Simulation summary

crystal; symmetry; case; method; smallest eigenvalue of the on-site force-constant matrix of Ag [eV/Å²]; intermediate principal value of the onsite force-constant tensor Φii of the silver atom [eV/Å²]; largest eigenvalue of the on-site force-constant matrix of Ag [eV/Å²]
ZnInGaO4; R3m; Ag on Zn's site, ordered model, charge +1; DFT (r2SCAN); 11.0; 11.0; 27.4